First-principles data

Q: What does HSE06 give for Cd$_2$AlSbO$_6$ (P2$_1$/c)?
A: The calculated energy band gap is 3.4 eV.